Computed values

Calculations on Pd2Au3Cu (C2/m) with vdW-DF-cx yield a DOS within ~0.4 eV of EF of 0.480 states/eV per atom. Calculations on CrPtPd6 (P4/mmm) with hybrid DFT (HSE06) yield a DOS within ~0.4 eV of EF of 0.744 states/eV per atom, a near-EF spin polarization of 60.01 % and a max. atomic spin moment ms of 3.686 Bohr magnetons. With optPBE-vdW, we obtain for Nb9Pd25Au2 (C2) (two widely spaced dopants) a DOS within ~0.4 eV of EF of 0.541 states/eV per atom. With r2SCAN+SOC, we obtain for the neutral zirconium vacancy (site 1 of 4) in Zr2B (R3m) (periodic cell with 24 atoms) a DOS within ~0.4 eV of EF of 0.743 states/eV per atom. With DFT (r2SCAN), we obtain for Mg substituting for Ti in TiCoNi2Al4 (P4/mmm) (1 in 4) a DOS within ~0.4 eV of EF of 0.498 states/eV per atom. With hybrid DFT (HSE06), we obtain for a ruthenium-on-tungsten substitution in hexagonal tungsten monocarbide (P-6m2) (site fraction 1/18) a DOS within ~0.4 eV of EF of 0.084 states/eV per atom. Calculations on neutral antisite silver on the palladium sublattice in Sr5Pd2Ag (Fmmm) (periodic cell with 32 atoms) with DFT (r2SCAN) yield a DOS within ~0.4 eV of EF of 0.593 states/eV per atom. Calculations on the neutral ruthenium vacancy (8-fold site) in Ru2RhNi2Al5 (P4mm) (periodic cell with 40 atoms) with DFT (r2SCAN) yield a DOS within ~0.4 eV of EF of 0.379 states/eV per atom. Calculations on a neutral H interstitial in LaIrCoO6 (P312) (27-atom cell) with DFT (r2SCAN) (remark: doubtful: the average over energy may be far from the value at the Fermi level itself, and can even change the other way) yield a DOS within ~0.4 eV of EF of 0.300 states/eV per atom. With DFT (PBEsol), we obtain for a palladium-on-silver substitution (13-fold site) in Ag2Cu (P4/nmm) (site fraction 1/16) a DOS within ~0.4 eV of EF of 0.287 states/eV per atom. Calculations on a niobium-on-iron substitution (8-fold site) in Fe5Si3 (P63/mcm) (site fraction 1/20) with hybrid DFT (HSE06) yield a DOS within ~0.4 eV of EF of 0.247 states/eV per atom, a near-EF spin polarization of -18.72 %, a total spin moment per cell of 40.2 Bohr magnetons and a max. atomic spin moment ms of 2.660 Bohr magnetons. Calculations on a neutral interstitial nitrogen atom in Ca2Pt3Zn (R-3m) (periodic cell with 24 atoms) with DFT (r2SCAN) yield a DOS within ~0.4 eV of EF of 0.337 states/eV per atom. With DFT (PBEsol), we obtain for a silicon-on-arsenic substitution (8-fold site) in YbCuAs2 (P4/nmm) (site fraction 1/16) a DOS within ~0.4 eV of EF of 2.088 states/eV per atom. Calculations on ZnGa3Al12 (P4/mmm) with DFT (r2SCAN) yield a DOS within ~0.4 eV of EF of 0.379 states/eV per atom. With DFT (PBEsol), we obtain for SrTaIr2Al (I-4m2) a DOS within ~0.4 eV of EF of 0.740 states/eV per atom. Calculations on Cd substituting for In in Mg5PdIn (P4/mmm) (1 in 4) with hybrid DFT (HSE06) yield a DOS within ~0.4 eV of EF of 0.321 states/eV per atom. Calculations on Ga substituting for Zn in NbIrZn (P-62m) (1 in 9) with DFT (LDA) yield a DOS within ~0.4 eV of EF of 0.697 states/eV per atom. With HSEsol, we obtain for a platinum-on-iridium substitution (site 2 of 3) in La2Ir4NiGe3 (P-4m2) (site fraction 1/12) a DOS within ~0.4 eV of EF of 0.451 states/eV per atom. Calculations on neutral antisite germanium on the selenium sublattice (site 5 of 5) in Sn3Ge2Se10 (P-3m1) (periodic cell with 45 atoms) with hybrid DFT (HSE06) yield a DOS within ~0.4 eV of EF of 0.188 states/eV per atom. With DFT (r2SCAN), we obtain for a lanthanum-on-barium substitution (site 2 of 2) in Ba4TiRu3O12 (R-3m) (site fraction 1/8) a DOS within ~0.4 eV of EF of 0.295 states/eV per atom, a near-EF spin polarization of -60.38 %, a total spin moment per cell of 7 Bohr magnetons and a max. atomic spin moment ms of 1.106 Bohr magnetons. Calculations on Sn substituting for Al (site 4 of 5) in TiCuAl5 (R3m) (1 in 20) with hybrid DFT (HSE06) yield a DOS within ~0.4 eV of EF of 0.480 states/eV per atom. With r2SCAN+SOC, we obtain for a titanium-on-ruthenium substitution in B2 ruthenium monoaluminide (site fraction 1/16) a DOS within ~0.4 eV of EF of 0.630 states/eV per atom. Calculations on YMo6Se8 (R-3) with r2SCAN+rVV10 yield a DOS within ~0.4 eV of EF of 0.315 states/eV per atom. With GAM, we obtain for FeCo8Ni (Pm) a DOS within ~0.4 eV of EF of 0.980 states/eV per atom, a near-EF spin polarization of -73.32 % and a max. atomic spin moment ms of 2.692 Bohr magnetons. Calculations on Cd substituting for Mg (8-fold site) in Mg5Au3 (P63/mcm) (1 in 20) with LAK (remark: doubtful) yield a DOS within ~0.4 eV of EF of 0.307 states/eV per atom. With r2SCAN+rVV10, we obtain for LaZnSi (P63/mmc) a DOS within ~0.4 eV of EF of 0.569 states/eV per atom. With DFT (r2SCAN), we obtain for Fe3SnC (Pm-3m) a DOS within ~0.4 eV of EF of 0.832 states/eV per atom. With DFT (r2SCAN), we obtain for a platinum-on-rhodium substitution in La2RhZn3 (Pmm2) (site fraction 1/4) a DOS within ~0.4 eV of EF of 0.714 states/eV per atom. With DFT (r2SCAN), we obtain for the neutral scandium vacancy in ScFe4Ga (F-43m) (periodic cell with 24 atoms) a DOS within ~0.4 eV of EF of 0.733 states/eV per atom, a near-EF spin polarization of -37.81 %, a total spin moment per cell of 37.3 Bohr magnetons and a max. atomic spin moment ms of 2.627 Bohr magnetons. Calculations on a manganese-on-hafnium substitution in Hf2Ta3Nb3C8 (C2/m) (site fraction 1/4) with hybrid DFT (HSE06) yield a DOS within ~0.4 eV of EF of 0.257 states/eV per atom, a near-EF spin polarization of 2.17 %, a total spin moment per cell of 4.323 Bohr magnetons and a max. atomic spin moment ms of 4.081 Bohr magnetons. Calculations on LaPt4Ag (F-43m) with BLYP yield a DOS within ~0.4 eV of EF of 0.631 states/eV per atom. Calculations on a neutral As interstitial in Ta3As (P1) (32-atom cell) with DFT (r2SCAN) yield a DOS within ~0.4 eV of EF of 0.514 states/eV per atom.